{"formula": "Ru₅Rh(101̄0) surface", "sg": "R32, rhombohedral", "case": "8.1 Å film", "xc": "PBEsol", "work function [eV]": 4.55}
{"formula": "K₂MgGeSe₄", "sg": "I4̄2m, tetragonal", "xc": "MACE-MPA-0 (machine-learned potential)", "volume [Å³ per atom]": 28.3}
{"formula": "RbFeS₂", "sg": "Immm, orthorhombic", "case": "Mg_Fe, 1 in 8", "xc": "HSE06", "remark": "doubtful: it includes the strain energy of another functional's geometry", "substitution energy [eV]": 0.33}
{"formula": "SrNiAgGe(100) surface", "sg": "P4/nmm, tetragonal", "case": "4.0 Å film", "xc": "r²SCAN", "work function [eV]": 4.01}
{"formula": "ScAuAg", "case": "slab cut parallel to the (100) plane, about 9 Å thick, with Pd for the outermost Ag", "xc": "HISS+SOC", "calculated band gap [eV]": 0.00}
{"formula": "Co2Ge", "sg": "P4/nmm", "case": "(001) surface, 17.5 Å film", "xc": "HSE06", "density of states within about 0.2 eV of the Fermi level [states/eV per atom]": 0.259, "spin polarisation near the Fermi level [%]": 10.40, "largest spin moment on one atom [μB]": 2.121}
{"formula": "Ga₂Al₃BAs₆", "sg": "Cm, monoclinic", "xc": "HSE06", "calculated band gap [eV]": 1.32}
{"formula": "In2Ga2Al3Sb7", "sg": "P1", "case": "Te substituting for Sb (site 3 of 7), 1 in 14", "xc": "r²SCAN+D4", "remark": "doubtful", "substitution energy [eV]": 0.39}